DFT results

GGA-PBEsol run on Ag2Al2Se3Te (space group C2), -3% biaxial strain in the (001) plane finished: theoretical smallest valence-to-conduction band gap at the same k-point = 1.135 eV